DFT results

We ran r2SCAN meta-GGA on VMn5Ga2 intermetallic (I4/mmm) and found that its average Bader volume per V atom is 12.4 Å3, its average Bader volume per Mn atom is 13.8 Å3 and its average Bader volume per Ga atom is 16.7 Å3.
When barium platinum bismuth arsenide (BaPtBiAs) (Cmcm) is calculated with r2SCAN+rVV10, the computed band gap including spin-orbit coupling is 0.00 eV.
When CsBaPSe4 (P21/m) is calculated with r2SCAN+rVV10, the electron effective mass along the b axis is 0.49 m0, the conduction-band effective mass at 16° from the c axis is 0.79 m0 and the electron eff. mass (16° off the (100) normal) is 1.2 m0.
We ran r2SCAN meta-GGA on Cr3CoPd12 intermetallic (P4/mmm) and found that its Cr-3d N(EF) per eV per Cr atom is 1.52, its Co-3d N(EF) per eV per Co atom is 1.64 and its Pd-4d N(EF) per eV per Pd atom is 1.15.